{"compound": "trigonal Sn2Pb2RbCsO7", "space_group": "P3, trigonal", "method": "DFT (PBE)", "remark": "doubtful: it includes the strain energy of another functional's geometry", "excess enthalpy over a mechanical mixture of P-3 Cs2Pb2Sn2O7 and P-3 Rb2Pb2Sn2O7 [meV atom⁻¹]": 0.991}